Calculated properties

[TASK] vacant O site with hydrogen introduced, located close to where amorphous Al₂O₃ meets the (001) face of bixbyite In₂O₃, in the bixbyite In₂O₃ region, d = 0.0 Å from interface 1 (remark: one site in one model; shallow levels aren't counted; the passivant doesn't stay bonded at the defect; a nearby site is lower; a lower state of another sort isn't counted): thermodynamically stable charge state q at EF = Ev of bixbyite In₂O₃ = 3 e, net charge of the most stable defect state when EF coincides with EC of bixbyite In₂O₃ = 1 e